Calculated properties

1. NbNiS2 in P21/c: r2SCAN+rVV10 quadrupole coupling size (Nb) 66.3 MHz, highest NQR line (Nb) 10.6 MHz
2. AuF3 in P6122: r2SCAN+rVV10 elastic constant (C11) 36.4 GPa, elastic constant (C12) 20.7 GPa, elastic constant (C13) 29.6 GPa, elastic constant (C33) 78.7 GPa, elastic constant (C44) 16.8 GPa
3. Sr4FeSbO8 in Cmmm: r2SCAN+U electron mass (along a) 19 m_e, electron mass (along c) 20 m_e
4. C12H16B2CaO6 in P-1: r2SCAN+rVV10 field gradient Vzz (Ca) -1.76 ×10²¹ V/m², field gradient's asymmetry (Ca) 0.36, quadrupole coupling size (Ca) 1.73 MHz, highest NQR line (Ca) 0.366 MHz
5. K2BO3 in P63/mmc: r2SCAN shifted to the HSE06 gap calculated onset above band gap 0.10 eV, onset of direct absorption at 10 per μm 2.18 eV, direct absorption at 589 nm 0.00 per μm, efficiency of an ideal solar cell 0.5 μm thick by direct absorption 15.0 %
6. Sr4AsP2 in I-42d: r2SCAN+rVV10 elastic constant (C11) 87.5 GPa, elastic constant (C12) 21.5 GPa, elastic constant (C13) 20.7 GPa, elastic constant (C33) 93.0 GPa, elastic constant (C44) 19.3 GPa, elastic constant (C66) 15.7 GPa
7. Ba2(CN2)BrCl in Cm: r2SCAN with spin–orbit coupling valence spin splitting 5 meV, conduction spin splitting 0.00 meV
8. WSe2 in P-6m2: r2SCAN with spin–orbit coupling valence spin splitting 490 meV, conduction spin splitting 190 meV
9. La2PtTe in R-3m: r2SCAN+rVV10 mean Bader basin volume (La) 23.2 Å³, mean Bader basin volume (Pt) 34.7 Å³, mean Bader basin volume (Te) 41.9 Å³
10. C10H8Cl2I2N2Pt in C2/c: r2SCAN+rVV10 volume 13.7 Å³/atom
11. C4H2KN3O in P21/c: r2SCAN+rVV10 bulk over shear modulus 3.27, longitudinal sound speed 4.21 km/s, transverse sound speed 1.96 km/s, mean sound speed 2.21 km/s, Debye temperature 278 K, minimum lattice thermal conductivity 0.81 W/(m K)
12. Sr2CaPuO6 in P21/c: r2SCAN+U magnetic moment 0.20 μB/atom
13. Ba2AgAuSb2 in P-6m2: r2SCAN+rVV10 elastic constant (C11) 112 GPa, elastic constant (C12) 41.8 GPa, elastic constant (C13) 25.3 GPa, elastic constant (C33) 62.1 GPa, elastic constant (C44) 27.9 GPa
14. BaPd6Au6 in Immm: DFT-r2SCAN mean Bader basin volume (Ba) 22.5 Å³, mean Bader basin volume (Pd) 16.2 Å³, mean Bader basin volume (Au) 19.5 Å³
15. TlCuZn2Br6 in C2/c: r2SCAN+rVV10 mean Bader charge (Tl) 0.73 e, mean Bader charge (Cu) 0.55 e, mean Bader charge (Zn) 1.02 e, mean Bader charge (Br) -0.55 e
16. Ba3V2Se8 in R-3m: r2SCAN+rVV10 mean Bader charge (Ba) 1.51 e, mean Bader charge (V) 1.44 e, mean Bader charge (Se) -0.93 e